[TM] SrMg5Ga2 (space group Immm) (remark: doubtful: it includes the strain energy of another functional's geometry): formation energy = -0.20 eV atom⁻¹
[DFT (r2SCAN)] CoMn7 (space group Fm-3m) (remark: not the ground state; doubtful): density of states N(E) averaged over approximately E_F ± 0.2 eV = 1.313 states/eV per atom, G_VRH = 143.1 GPa, VRH Young's modulus = 371.8 GPa, single-crystal elastic constant C11 = 415.1 GPa, single-crystal elastic constant C12 = 255.5 GPa, single-crystal elastic constant C44 = 211.4 GPa